First-principles data

MnFeNi2Ge2 (P-6m2), 2 + 2 superlattice by DFT-PBE -> mean atomic volume 12.5 Å^3/atom
hcp Cd (P63/mmc) by r2SCAN+D3(BJ) -> calculated electronic band gap 0.00 eV; vs measured: band gap 0 eV (a metal, no gap)